## 2 H added to a Ga vacancy near the interface of a-HfO2 deposited on a-InGa3Zn2O8, at a depth of 3.0 Å in amorphous InGa3Zn2O8 from interface 1
r²SCAN results
remark: one site in one model; includes a wider rearrangement of the stack; not checked against measurements
H binding energy, positive when bound, referenced to 2 separate H_i 4.9 Å into a-InGa3Zn2O8, EF at the CBM of a-InGa3Zn2O8: 1.24 eV